Simulation summary

Crystal	Functional	Ru-H distance (reacting bond in the first reactant) [Å]	Ru-H Mayer bond order (reacting bond in the first reactant)	Hirshfeld charge on the Ru in the first reactant [e]
the gas-phase abstraction RuH2(PF3)4 + Cl → RuH(PF3)4 + HCl	ωB97X-D3(BJ)	1.63	0.80	-0.03